Computed values

Au₂CuZn (P4/mmm)
functional: LDA
atomic volume: 14.4 Å³ per atom

Si5C3 (I-42m), -1.5% uniaxial strain along [001]
functional: r2SCAN
atomic volume: 12.3 Å³ per atom